Calculated properties

* (-111)-oriented β-ZrF₄ surface, reaction Zr* + 4 F* + SiI4(g) → Zr vacancy + ZrF3I(g) + SiFI3(g) at a top Zr atom (originally bonded to 6 F), surface area of 1.80 nm² per cell: rev-vdW-DF2//r2SCAN+rVV10 (remark: r2SCAN+rVV10 missed its lab check on which materials etch) overall reaction energy per atom removed 1.89 eV